Compound, Space group, Theory, Conduction-band effective mass [m_0]
LiOTl, "Pmmn, No. 59", r2SCAN, 0.44